Computed values

hexagonal RbInTe (P6₃mc) / r²SCAN+rVV10 / B_0 18 GPa